{"formula": "CsW2O6F", "sg": "C2", "xc": "r2SCAN+rVV10", "mass per unit volume [g/cc]": 6.44, "ΔE vs. competing phases [meV/atom]": 0, "cohesive energy [eV per atom]": 6.07}